Simulation summary

According to SevenNet-0 (machine-learned potential), Na6PBi (P-6m2) has a lowest optical phonon at the zone centre (negative if imaginary) of 47.79 cm⁻¹.
At the r²SCAN level, monoclinic sodium hydroxide (P21/m) (+1% biaxial strain in the (001) plane) shows a lowest optical phonon at the zone centre (negative if imaginary) of -268.0 cm⁻¹, a mean electronic relative permittivity of 2.234 and a long-wavelength refractive index (mean over directions) of 1.495. Experimentally, unstrained NaOH (orthorhombic, Cmcm) has a refractive index of 1.47 (at 589 nm, middle principal value).
According to PET-OMAD-S (machine-learned potential), HfTi2MoSi4 (hafnium titanium molybdenum silicide) (Pmmm) has a lowest optical phonon at the zone centre (negative if imaginary) of -78.91 cm⁻¹.
According to LDA, HgZnSe2 (P3m1) has a lowest optical phonon at the zone centre (negative if imaginary) of 30.33 cm⁻¹.
According to GGA-PBE, ordered Ga0.5Al0.5Sb (P-4m2) (at 4 GPa) has a lowest optical phonon at the zone centre (negative if imaginary) of 49.28 cm⁻¹.
According to SevenNet-0 (machine-learned potential), Ba2RuSnO6 (Fm-3m) has a lowest optical phonon at the zone centre (negative if imaginary) of 36.06 cm⁻¹.
At the PET-OMAD-S (machine-learned potential) level, zinc germanium nitride (R3m) shows a lowest optical phonon at the zone centre (negative if imaginary) of 119.8 cm⁻¹.
According to GGA-PBE, wurtzite MgTe (P63mc) has a lowest optical phonon at the zone centre (negative if imaginary) of 39.67 cm⁻¹, a mean electronic relative permittivity of 5.480, a long-wavelength refractive index (mean over directions) of 2.341 and a birefringence (extraordinary less ordinary index) of 0.026.
According to GGA-PBEsol, pyrochlore yttrium hafnate (Fd-3m) (at 16 GPa) has a lowest optical phonon at the zone centre (negative if imaginary) of 76.77 cm⁻¹.
According to PET-OMat-S (machine-learned potential), Ti2IrCu intermetallic (P21/m) has a lowest optical phonon at the zone centre (negative if imaginary) of 71.42 cm⁻¹.
At the LDA level, aluminum monoselenide (C2/m) shows a lowest optical phonon at the zone centre (negative if imaginary) of 112.1 cm⁻¹.
At the r²SCAN level, Na2TaNbO6 (sodium tantalum niobium oxide) (R3) shows a lowest optical phonon at the zone centre (negative if imaginary) of 87.96 cm⁻¹.
According to GGA-PBEsol, Sr2AgO6I (Fm-3m) has a lowest optical phonon at the zone centre (negative if imaginary) of -180.3 cm⁻¹.
At the PET-OMat-S (machine-learned potential) level, TaW2Si6 (tantalum tungsten silicide) (C222) shows a lowest optical phonon at the zone centre (negative if imaginary) of 135.3 cm⁻¹.
At the GGA-PBEsol level, a 2D sheet of carbon (-2% uniaxial strain in its plane, at right angles to a shortest lattice vector) shows a lowest optical phonon at the zone centre (negative if imaginary) of 871.7 cm⁻¹.
At the PET-OMAD-S (machine-learned potential) level, Cd2SbCl (R-3m) shows a lowest optical phonon at the zone centre (negative if imaginary) of -39.34 cm⁻¹.